Computed values

Task: estimate the r²SCAN result for Zr3Pd [I-42m].
Answer: compression modulus 113 GPa

Q: What does r2SCAN+rVV10 give for AgScSe2 [R-3m, rhombohedral]?
A: The compression modulus is 73 GPa.

Q: What does r2SCAN+U give for CrSbO4 [Cmmm, orthorhombic]?
A: The compression modulus is 222 GPa.

Q: What does r²SCAN give for Gd2Os3Ir [P63/mmc, hexagonal]?
A: The compression modulus is 214 GPa.

Q: What does r²SCAN give for LiCoAl2 [Fm-3m]?
A: The compression modulus is 119 GPa.

Q: What does r2SCAN+rVV10 give for Na2AgCu3O6 [C2/m, monoclinic]?
A: The compression modulus is 75 GPa.

Task: estimate the r²SCAN result for TiCrAlC [P-6m2].
Answer: compression modulus 146 GPa

Q: What does r²SCAN give for EuMn2GeSi [I4mm, tetragonal]?
A: The compression modulus is 70 GPa.

Q: What does GGA-PBE give for NaOH [P212121]?
A: The compression modulus is 21 GPa.

Q: What does GGA-PBE give for Ta3Pt [Pm-3n]?
A: The compression modulus is 225 GPa.

Task: estimate the GGA-PBE result for Sc3MgN [Pm-3m, cubic].
Answer: compression modulus 91 GPa

Task: estimate the r²SCAN result for NaLaCr2O8 [I-4, tetragonal].
Answer: compression modulus 78 GPa

Task: estimate the GGA-PBE result for VMo2N2 [I4/mmm, tetragonal].
Answer: compression modulus 301 GPa

Q: What does r²SCAN give for Cr6NiPt [Pm-3, cubic]?
A: The compression modulus is 129 GPa.

Task: estimate the r²SCAN result for ScWB3 [Cmcm, orthorhombic].
Answer: compression modulus 263 GPa

Q: What does r²SCAN give for Li2SrEuP2 [P-3m1, trigonal]?
A: The compression modulus is 49 GPa.

Q: What does GGA-PBE give for Sc3FeC4 [Immm]?
A: The compression modulus is 177 GPa.

Task: estimate the r2SCAN+rVV10 result for Tl2PbBr4 [Pbam, orthorhombic].
Answer: compression modulus 21 GPa

Task: estimate the r²SCAN result for BaAl2O(BO3)2 [C2, monoclinic] (no spin).
Answer: compression modulus 42 GPa

Q: What does r²SCAN give for Ce2PdN2H2 [I4/mmm]?
A: The compression modulus is 97 GPa.

Q: What does r²SCAN give for Mo3SiO8 [P3m1, trigonal]?
A: The compression modulus is 244 GPa.

Task: estimate the r²SCAN result for EuAlSi [P63/mmc, hexagonal].
Answer: compression modulus 60 GPa

Q: What does r²SCAN give for LaMo2Al4 [I4/mmm, tetragonal]?
A: The compression modulus is 129 GPa.

Task: estimate the GGA-PBE result for TiVO2 [R-3m, rhombohedral].
Answer: compression modulus 191 GPa

Q: What does GGA-PBE give for Dy2PdPt3In2 [R3m, rhombohedral]?
A: The compression modulus is 119 GPa.

Task: estimate the r²SCAN result for CaBeAs2 [P21/m, monoclinic].
Answer: compression modulus 62 GPa

Task: estimate the r²SCAN result for MgCo6P4 [I4/mmm, tetragonal].
Answer: compression modulus 203 GPa

Task: estimate the r²SCAN result for LaAgSn [F-43m, cubic].
Answer: compression modulus 66 GPa

Task: estimate the r²SCAN result for Zr3S4 [Cmmm, orthorhombic].
Answer: compression modulus 103 GPa

Q: What does r2SCAN+rVV10 give for BaTaO2F3 [P21, monoclinic]?
A: The compression modulus is 55 GPa.

Q: What does GGA-PBE give for TbPt2Zn [P63/mmc, hexagonal]?
A: The compression modulus is 125 GPa.

Q: What does r²SCAN give for VCoB2 [Amm2, orthorhombic]?
A: The compression modulus is 260 GPa.